Simulation summary

Formula, Space group, Case, observed, Theory, Remark, Formation energy [eV/atom]
Ge5Sb3, Pm-3m, -, -, DFT (LDA), -, 0.21
Au2RbPSe4, "I222, orthorhombic", -, -, DFT (LDA), doubtful: it includes the strain energy of another functional's geometry, -0.26
Pb2Ti6O, "P-3m1, trigonal", -, -, r2SCAN+rVV10, -, -0.81
Hf4Mg4Sb3As, "Amm2, orthorhombic", -, -, DFT-r2SCAN, -, -0.51
Zn3TiZr2, "P4/mmm, tetragonal", -, -, vdW-DF3-opt1, doubtful: it includes the strain energy of another functional's geometry, -0.28
Ga2InNi2, "P-3m1, trigonal", -, -, r2SCAN+rVV10, -, -0.30
Ag3Te2, "P-421m, tetragonal", -, -, DFT (LDA), doubtful: it includes the strain energy of another functional's geometry, 0.01
Sn8PtPd5, "P2/m, monoclinic", -, -, DFT-r2SCAN, doubtful: it includes the strain energy of another functional's geometry, -0.43
Al4Ru5Nb, "P4/mmm, tetragonal", -, -, r2SCAN+SOC, doubtful: it includes the strain energy of another functional's geometry, -0.69
ZnCuSrGe2, "P4/nmm, tetragonal", -, -, MACE-MPA-0 (machine-learned potential), -, -0.35
Y2IrNi, P21/m, -, -, DFT-PBEsol, -, -0.62
Ta4TiHf3Si4, "Amm2, orthorhombic", -, -, DFT-PBEsol, -, -0.66
Al6RhRuNb4, "P-3m1, trigonal", -, -, DFT (LDA), -, -0.54
VMo3Se7Te, "Cm, monoclinic", "2D form, 1-layer-thick film", -, PET-OMat-S (machine-learned potential), doubtful: it includes the strain energy of another functional's geometry, -0.64
NbNi2Zn3, P4/mmm, -, -, DFT-r2SCAN, -, -0.19
PdYAs2, "P4/nmm, tetragonal", -, -, DFT-PBEsol, -, -0.94
CdSeO4, "Pmn21, orthorhombic", -, CdSeO4 (phase not stated): formation enthalpy -151.3 kcal/mol (298 K), DFT (LDA), doubtful: it includes the strain energy of another functional's geometry, -1.06
Nb3Si5C8, P3m1, -, -, DFT-r2SCAN, -, -0.04
DyCuSb2, P4/nmm, -, -, MS-B86bl, doubtful: it includes the strain energy of another functional's geometry, -0.69
GaCo2Hf, "P63/mmc, hexagonal", -, -, DFT-r2SCAN, -, -0.27
Hg2Cd3Se5, "Imm2, orthorhombic", -, -, DFT-PBEsol, -, -0.41
AgPd5Mn4, "P4/mmm, tetragonal", -, -, DFT-PBEsol, not the ground state, -0.09
Mo4Ta4Nb, "Imm2, orthorhombic", -, -, DFT-HSE06, -, -0.17
ThOPo, P4/nmm, "sheet, 1 layer", -, optPBE-vdW, doubtful: it includes the strain energy of another functional's geometry, -2.57